Simulation summary

IrCa3O6 (R-3); r2SCAN meta-GGA; % change in a per 1% change in cell volume: 0.28; Δc/c_0 in percent at a ΔV/V_0 of 1%: 0.43
CdP2 (I4_122); r2SCAN meta-GGA (remark: signs depend on the cell's orientation); ionic contribution to the Pockels coefficient r41: 0.00 pm/V
W2BaTeO9 (P2_1), absolute temperature 300 K; r2SCAN meta-GGA; 50% thermal conductivity accumulation frequency: 39 cm⁻¹; 90% thermal conductivity accumulation frequency: 275 cm⁻¹
VCsO3 (Pbcm), n-type carriers; HSE06 with spin–orbit coupling (remark: The electrons are so heavy that they may hop rather than move in bands, which the calculation assumes); Seebeck coefficient (1e+18 cm⁻³ doping, 300 K): -761 uV/K; Seebeck coefficient (1e+19 cm⁻³ doping, 300 K): -563 uV/K; Seebeck coefficient (1e+20 cm⁻³ doping, 300 K): -366 uV/K; Seebeck coefficient (1e+21 cm⁻³ doping, 300 K): -176 uV/K